Ag substituting for Pt (AgPt) (site 2 of 3) in BaPt2P3 [P21/c, no. 14] (1 out of 8) was studied in GGA-PBEsol, where its calculated E_LUMO − E_HOMO equals 0.000 eV.
Within HSE, Si substituting for P (next to 2 Nb and 4 Ta) in TaNbAsP [P1] (1 in 12) is found to have a calculated E_LUMO − E_HOMO of 0.000 eV.
Within GGA-PBEsol, Al substituting for Sn (AlSn) (7-fold site) in Ru3Sn7 [Im-3m, no. 229] (1 out of 28) is found to have a calculated E_LUMO − E_HOMO of 0.000 eV.
Within DD-r2SCANH, Na substituting for Mg (NaMg) (site 1 of 3) in wadsleyite (dimagnesium silicate) (1 out of 8) is found to have a calculated E_LUMO − E_HOMO of 0.000 eV, a total spin moment per cell of 1 μ_B and a largest atomic spin magnetic moment of 0.372 μ_B.
S substituting for As (SAs) (site 1 of 2) in InAl4As2Sb3 [R3m, no. 160] (7.14% S substitution) was studied in OFR2, where its calculated E_LUMO − E_HOMO equals 0.000 eV.
Within r2SCAN+SOC, Pb substituting for Sb in half-Heusler LuPtSb [F-43m] (1 in 8) is found to have a calculated E_LUMO − E_HOMO of 0.000 eV.
As substituting for Se (AsSe) (next to 3 Cu and 1 Mn) in Cu6MnWSe8 [P-4m2, no. 115] (1 out of 16) was studied in BEEF-vdW, where its calculated E_LUMO − E_HOMO equals 0.000 eV.
Within GGA-PBEsol, a neutral Sb monovacancy (VSb) (site 2 of 7) in InGa6Sb7 [P1, no. 1] (28-atom host supercell) is found to have a calculated E_LUMO − E_HOMO of 0.000 eV.
Within GGA-PBEsol, MgZn5S3Te3 [P3m1, no. 156] is found to have a calculated E_LUMO − E_HOMO of 0.117 eV and a calculated max. energy gap near E_F of 0.303 eV.
Sc2Cu2Hf2AsS7 [P1] (close pair) was studied in GGA-PBEsol, where its calculated E_LUMO − E_HOMO equals 0.000 eV.
As substituting for Pb (AsPb) in Sc3BPb [R-3m, no. 166] (1 out of 7) was studied in HSE, where its calculated E_LUMO − E_HOMO equals 0.000 eV.
Within HSE, Cl substituting for O (ClO) (next to 4 Mg and 2 Ni) in MgNiO2 [Pmmm, no. 47] (1 out of 24) is found to have a calculated E_LUMO − E_HOMO of 0.934 eV, a total spin moment per cell of 1 μ_B and a largest atomic spin magnetic moment of 1.696 μ_B.
A neutral O vacancy (site 8 of 10) in Li6CuB4O10 [P1] (42-atom cell) was studied in r2SCAN0, where its calculated E_LUMO − E_HOMO equals 4.911 eV, its total spin moment per cell equals 2 μ_B and its largest atomic spin magnetic moment equals 0.756 μ_B.
Within CAM-B3LYP, a neutral Zn vacancy (site 1 of 3) in MgZnO2 [Pmm2] (32-atom cell) is found to have a calculated E_LUMO − E_HOMO of 3.498 eV, a total spin moment per cell of 2 μ_B and a largest atomic spin magnetic moment of 0.759 μ_B.
RuCuAl [F-43m, no. 216] was studied in HSE, where its calculated E_LUMO − E_HOMO equals 0.184 eV and its calculated max. energy gap near E_F equals 0.211 eV.
Sb substituting for S (SbS) (site 3 of 7) in Cd4HgZn2S7 [Cm, no. 8] (1 out of 21) was studied in HISS, where its calculated E_LUMO − E_HOMO equals 1.158 eV, its total spin moment per cell equals 1 μ_B and its largest atomic spin magnetic moment equals 0.291 μ_B.
Within HSE, Sb substituting for Sn (SbSn) (next to 4 Ge) in Sn2Ge9Si [Cm, no. 8] (1 out of 4) is found to have a calculated E_LUMO − E_HOMO of 0.000 eV.
A neutral Sn-on-S antisite (site 5 of 9) in Sn8Ge2S9Se [P1] (40-atom cell) was studied in HSE12, where its calculated E_LUMO − E_HOMO equals 0.000 eV.
Within GGA-PBEsol, Sn substituting for Ga (SnGa) (next to 4 As) in In2GaAs2Sb [Pmm2, no. 25] (1 out of 4) is found to have a calculated E_LUMO − E_HOMO of 0.000 eV.
Within HSE, a neutral Sb vacancy (site 5 of 5) in In4Ga4As3Sb5 [Pmm2] (32-atom cell) is found to have a calculated E_LUMO − E_HOMO of 0.000 eV.
A neutral Cd antisite on the Hg site (CdHg) (site 2 of 3) in Cd2Hg3STe4 [Cm, no. 8] (30-atom host supercell) was studied in r²SCAN, where its calculated E_LUMO − E_HOMO equals 0.000 eV.
Within HSE, a neutral Si antisite on the Pd site (SiPd) in HfPdSi [Pnma, no. 62] (24-atom host supercell) is found to have a calculated E_LUMO − E_HOMO of 0.000 eV.
Fe substituting for Mo (FeMo) in layered hexagonal MgMoN2 (1 out of 8) was studied in DD-RSH-CAM (remark: doubtful: the moment doesn't fit the electron count, so bands are partly filled on this k-mesh), where its calculated E_LUMO − E_HOMO equals 0.000 eV, its total spin moment per cell equals 2.222 μ_B and its largest atomic spin magnetic moment equals 4.009 μ_B.
Within HSE, neutral interstitial Cu (Cu_i) in Si2GeSn [P1, no. 1] (32-atom host supercell) is found to have a calculated E_LUMO − E_HOMO of 0.000 eV.